Computed values

| compound | symmetry | theory | total magnetic moment per atom [μB per atom] |
|---|---|---|---|
| Co2NiCu2 | C2/m | r2SCAN | 0.86 |